A Sn–N defect pair (Sn(C)–N(C)) in cubic diamond (C) (charge 0, spin 1/2, about Cs symmetry, nucleus: N with 2 C at 1.41 Å and 1 Sn at 1.85 Å, part of the defect, 2.01 Å from the atom with the most spin) was studied in r²SCAN on HSE06 geometries, where its quadrupole coupling eQVzz/h of ¹⁴N equals 4.09 MHz and its net spin on the atom (in its Voronoi cell) equals 0.185 electrons.
A C–Be defect pair (C(N)–Be(B)) in h-BN (at the measured lattice, charge +1, spin 1/2, about Cs symmetry, nucleus: N with 2 B at 1.46 Å and 1 Be at 1.67 Å, with the most spin, mean of 2 alike) was studied in r²SCAN on HSE06 geometries, where its quadrupole coupling eQVzz/h of ¹⁴N equals 2.64 MHz and its net spin on the atom (in its Voronoi cell) equals 0.420 electrons.